Computed values

An O atom (bonded to 3 Ga at 1.89 to 1.91 Å) in a-GaZnO (Ga:Zn = 2:1) (pristine structure from quench run 4) was studied in LAK on r²SCAN geometries (remark: such values missed their lab check; a learned potential made the glass), where its ¹⁷O C_Q equals 4.58 MHz.

Within LAK on r²SCAN geometries, an O atom (bonded to 2 Ga and 1 Zn; 2.62 Å from the defect) at interstitial H (charge +1; as a hydroxyl; nearest metals Ga at 2.3 Å, Ga at 2.4 Å, Ga at 2.6 Å, Zn at 2.6 Å and Ga at 3.1 Å) in a-GaZnO (Ga:Zn = 5:1) (remark: such values missed their lab check; a learned potential made the glass) is found to have a ¹⁷O C_Q of 4.79 MHz.

Within LAK on r²SCAN geometries, an O atom (bonded to 2 In and 1 Zn; 3.67 Å from the defect) at an O vacancy holding two H (charge +2; as one H on metal and a hydroxyl; the missing O was bonded to 1 In, 2 Ga and 1 Zn; nearest metals Ga at 1.8 Å, Ga at 2.3 Å, In at 2.4 Å, Zn at 2.8 Å and Ga at 3.4 Å) in amorphous oxide with a metal composition of In:Ga:Zn = 2:3:1 (remark: such values missed their lab check; a learned potential made the glass) is found to have a ¹⁷O C_Q of 6.65 MHz.

An O atom (bonded to 1 In and 2 Ga; 3.93 Å from the defect) at an O vacancy holding one H (charge -1; as H on metal; the missing O was bonded to 2 In and 1 Ga; nearest metals In at 1.9 Å, In at 1.9 Å, Ga at 1.9 Å, In at 3.3 Å and Ga at 3.5 Å) in amorphous In-Ga oxide (In:Ga = 1:2) was studied in LAK on r²SCAN geometries (remark: such values missed their lab check; a learned potential made the glass; metals trap two of the electrons, and in HSE06 such forms are almost never as stable as charge +1), where its ¹⁷O C_Q equals 4.31 MHz.

An O atom (bonded to 1 In, 1 Ga and 1 Zn; 3.54 Å from the defect) at interstitial H (charge -1; as H on metal; nearest metals Ga at 1.8 Å, In at 1.9 Å, Ga at 2.6 Å, In at 2.8 Å and Zn at 3.5 Å) in amorphous InGaZnO4 (cooled at 3 K/ps) was studied in HSE06 on r²SCAN geometries (remark: such values missed their lab check; a learned potential made the glass; usually not the lowest form at this charge; includes a lasting rearrangement of the glass), where its ¹⁷O C_Q equals 5.46 MHz.

Within LAK on r²SCAN geometries, an O atom (bonded to 2 In and 1 Ga; 2.40 Å from the defect) at interstitial H (charge -1; as a hydroxyl; nearest metals In at 2.6 Å, In at 2.6 Å, Ga at 2.8 Å, Ga at 2.9 Å and In at 2.9 Å) in amorphous In-Ga oxide (In:Ga = 2:1) (remark: such values missed their lab check; a learned potential made the glass; it may ionize in a larger cell; metals trap two of the electrons, and in HSE06 such forms are almost never as stable as charge +1; includes a lasting rearrangement of the glass) is found to have a ¹⁷O C_Q of 3.23 MHz.

Within HSE06 on r²SCAN geometries, an O atom (bonded to 2 Ga and 2 Zn; 3.15 Å from the defect) at interstitial H (charge -1; as H on metal; nearest metals Ga at 1.6 Å, Ga at 2.5 Å, Zn at 2.7 Å, Ga at 2.8 Å and Zn at 3.0 Å) in a-GaZnO (Ga:Zn = 1:1) (remark: such values missed their lab check; a learned potential made the glass; usually not the lowest form at this charge; includes a lasting rearrangement of the glass) is found to have a ¹⁷O C_Q of -2.93 MHz.

Within HSE06 on r²SCAN geometries, an O atom (bonded to 1 In and 2 Ga; 2.91 Å from the defect) at interstitial H (charge -1; as a hydroxyl; nearest metals In at 2.5 Å, Ga at 2.6 Å, Ga at 2.6 Å, In at 3.0 Å and Ga at 3.2 Å) in a-InGaO (In:Ga = 1:5) (remark: such values missed their lab check; a learned potential made the glass; metals trap two of the electrons, and in HSE06 such forms are almost never as stable as charge +1) is found to have a ¹⁷O C_Q of 6.14 MHz.

An O atom (bonded to 2 In, 1 Ga and 1 Zn; 2.48 Å from the defect) at interstitial H (charge -1; as H on metal; nearest metals Ga at 1.6 Å, Zn at 1.8 Å, In at 2.5 Å, Zn at 2.7 Å and Ga at 3.1 Å) in amorphous In-Ga-Zn oxide (In:Ga:Zn = 4:1:1) was studied in HSE06 on r²SCAN geometries (remark: such values missed their lab check; a learned potential made the glass; usually not the lowest form at this charge; includes a lasting rearrangement of the glass), where its ¹⁷O C_Q equals 3.41 MHz.

Within LAK on r²SCAN geometries, an O atom (bonded to 3 In at 2.03 to 2.12 Å) in amorphous oxide with a metal composition of In:Ga:Zn = 10:1:1 (pristine structure from quench run 5) (remark: such values missed their lab check; a learned potential made the glass) is found to have a ¹⁷O C_Q of 4.15 MHz.

An O atom (bonded to 2 In and 1 Zn; 3.34 Å from the defect) at two interstitial H from a split H2 (charge 0; as one H on metal and a hydroxyl; the metals nearest to either H are Zn at 1.7 Å, Zn at 1.7 Å, Zn at 2.3 Å, Zn at 2.4 Å and Zn at 2.6 Å) in a-InZnO (In:Zn = 1:5) was studied in LAK on r²SCAN geometries (remark: such values missed their lab check; a learned potential made the glass; the sign means little, as η is near 1), where its ¹⁷O C_Q equals -3.48 MHz.

An O atom (bonded to 3 In and 1 Zn at 2.12 to 2.24 Å) in amorphous oxide with a metal composition of In:Ga:Zn = 3:2:1 (pristine structure from quench run 4) was studied in LAK on r²SCAN geometries (remark: such values missed their lab check; a learned potential made the glass), where its ¹⁷O C_Q equals 3.13 MHz.

Within HSE06 on r²SCAN geometries, an O atom (bonded to 3 In and 1 Zn; 3.86 Å from the defect) at interstitial H (charge +1; as a hydroxyl; nearest metals Zn at 2.3 Å, In at 2.6 Å, In at 2.7 Å, In at 2.7 Å and In at 2.8 Å) in a-InZnO (In:Zn = 2:1) (remark: such values missed their lab check; a learned potential made the glass; the structure isn't a minimum in HSE06; the sign means little, as η is near 1) is found to have a ¹⁷O C_Q of -1.25 MHz.

An O atom (bonded to 1 In and 2 Ga at 1.83 to 2.09 Å) in amorphous oxide with a metal composition of In:Ga:Zn = 1:3:2 (pristine structure from quench run 6) was studied in r²SCAN with semicore states (remark: such values missed their lab check; a learned potential made the glass), where its ¹⁷O C_Q equals 5.26 MHz.

An O atom (bonded to 1 Ga and 3 Zn; to 1 Ga and 2 Zn without the defect; 2.94 Å from the defect) at an O vacancy holding two H (charge 0; as two H on metals; the missing O was bonded to 1 Ga and 3 Zn; nearest metals Ga at 1.8 Å, Zn at 2.0 Å, Zn at 2.7 Å, Zn at 2.8 Å and Zn at 3.1 Å) in a-GaZnO (Ga:Zn = 1:5) was studied in HSE06 on r²SCAN geometries (remark: such values missed their lab check; a learned potential made the glass; the sign means little, as η is near 1), where its ¹⁷O C_Q equals 2.42 MHz.

An O atom (bonded to 3 In at 2.06 to 2.08 Å) in a-InZnO (In:Zn = 5:1) (pristine structure from quench run 6) was studied in r²SCAN with semicore states (remark: such values missed their lab check; a learned potential made the glass), where its ¹⁷O C_Q equals 2.35 MHz.

Within HSE06 on r²SCAN geometries, an O atom (bonded to 1 In, 2 Ga and 1 Zn; 3.83 Å from the defect) at an O vacancy holding two H (charge +2; as one H on metal and a hydroxyl; the missing O was bonded to 1 In, 1 Ga and 1 Zn; nearest metals Ga at 2.1 Å, Zn at 2.2 Å, In at 2.7 Å, Ga at 2.8 Å and Zn at 3.1 Å) in amorphous oxide with a metal composition of In:Ga:Zn = 1:4:1 (remark: such values missed their lab check; a learned potential made the glass) is found to have a ¹⁷O C_Q of 2.57 MHz.

An O atom (bonded to 4 In; 3.24 Å from the defect) at interstitial H (charge +1; as a hydroxyl; nearest metals In at 2.7 Å, In at 2.7 Å, In at 2.7 Å, In at 3.2 Å and In at 3.8 Å) in amorphous In2O3 was studied in HSE06 on r²SCAN geometries (remark: such values missed their lab check; a learned potential made the glass; the structure isn't a minimum in HSE06), where its ¹⁷O C_Q equals 1.70 MHz.

An O atom (bonded to 1 In, 1 Ga and 1 Zn; 3.24 Å from the defect) at an O vacancy with one H 2.7 Å away (charge -1; as H on metal; the missing O was bonded to 1 In, 1 Ga and 1 Zn; the metals nearest to the vacant site are Zn at 1.8 Å, In at 1.8 Å, In at 2.8 Å, In at 2.9 Å and Ga at 3.1 Å) in amorphous oxide with a metal composition of In:Ga:Zn = 4:2:3 was studied in r2SCAN (remark: such values missed their lab check; a learned potential made the glass; metals trap two of the electrons, and in HSE06 such forms are almost never as stable as charge +1), where its ¹⁷O C_Q equals 3.99 MHz and its electric field gradient asymmetry parameter equals 0.30.

An O atom (bonded to 4 Zn; 2.90 Å from the defect) at an O vacancy holding one H (charge +1; as H on metal; the missing O was bonded to 1 In and 3 Zn; nearest metals Zn at 1.7 Å, Zn at 2.2 Å, In at 2.2 Å, Zn at 2.5 Å and Zn at 3.2 Å) in a-InZnO (In:Zn = 1:3) was studied in r2SCAN (remark: such values missed their lab check; a learned potential made the glass), where its ¹⁷O C_Q equals -2.71 MHz and its electric field gradient asymmetry parameter equals 0.78.

An O atom (bonded to 2 In and 2 Zn; 3.25 Å from the defect) at an O vacancy (charge 0; the missing O was bonded to 2 In and 2 Zn; nearest metals Zn at 1.5 Å, Zn at 1.6 Å, In at 2.3 Å, In at 2.6 Å and Zn at 2.9 Å) in a-InZnO (In:Zn = 1:2) was studied in HSE06 on r²SCAN geometries (remark: such values missed their lab check; a learned potential made the glass), where its ¹⁷O C_Q equals -2.66 MHz.

Within LAK on r²SCAN geometries, an O atom (bonded to 2 In, 1 Ga and 1 Zn; 2.89 Å from the defect) at an O vacancy holding one H (charge -1; as H on metal; the missing O was bonded to 3 In and 1 Zn; nearest metals In at 1.8 Å, In at 2.1 Å, Zn at 2.2 Å, In at 2.3 Å and Ga at 3.2 Å) in amorphous oxide with a metal composition of In:Ga:Zn = 2:1:1 (remark: such values missed their lab check; a learned potential made the glass; it may ionize in a larger cell; metals trap two of the electrons, and in HSE06 such forms are almost never as stable as charge +1) is found to have a ¹⁷O C_Q of 2.74 MHz.

An O atom (bonded to 2 Ga and 1 Zn; 2.91 Å from the defect) at interstitial H (charge +1; as a hydroxyl; nearest metals Zn at 2.3 Å, Zn at 2.5 Å, Ga at 2.6 Å, Zn at 2.8 Å and Ga at 2.9 Å) in a-GaZnO (Ga:Zn = 1:2) was studied in HSE06 on r²SCAN geometries (remark: such values missed their lab check; a learned potential made the glass; includes a lasting rearrangement of the glass), where its ¹⁷O C_Q equals 4.73 MHz.

Within HSE06 on r²SCAN geometries, an O atom (neighbours Ga at 1.85 Å (which has 4 O), Zn at 1.92 Å (4 O), In at 2.06 Å (4 O); 3.04 Å from the defect) at an O vacancy holding one H (charge +1; as H on metal; the missing O was bonded to 1 In, 1 Ga and 1 Zn; nearest metals Zn at 2.0 Å, Ga at 2.0 Å, In at 2.9 Å, Ga at 3.1 Å and Ga at 3.2 Å) in amorphous oxide with a metal composition of In:Ga:Zn = 1:2:1 (remark: such values missed their lab check; a learned potential made the glass) is found to have a ¹⁷O C_Q of 6.05 MHz and an electric field gradient asymmetry parameter of 0.64.